Calculated properties

r²SCAN+rVV10 run on tetragonal (P42/nmc) Hf0.5Zr0.5O2 with La on 9.38% of the cation sites and V on 9.38% of the cation sites, stress-free, one quasi-random Hf13Zr13La3V3O64 cell (remark: the tetragonal cell is distorted, and is tetragonal only on average) finished: effective coordination number of La = 7.7, mean bond length of La = 2.425 Å, effective coordination number of Hf = 6.4, mean bond length of Hf = 2.129 Å, effective coordination number of Zr = 6.4, mean bond length of Zr = 2.141 Å
r²SCAN+rVV10 run on polar orthorhombic (Pca21) ZrO2 with La on 6.25% of the cation sites and Nb on 6.25% of the cation sites, clamped to the polar phase's (001) plane at +2% biaxial strain, in its own lowest orientation, one quasi-random Zr28La2Nb2O64 cell finished: effective coordination number of La = 6.9, mean bond length of La = 2.394 Å, effective coordination number of Zr = 6.4, mean bond length of Zr = 2.151 Å, effective coordination number of Nb = 5.7, mean bond length of Nb = 2.019 Å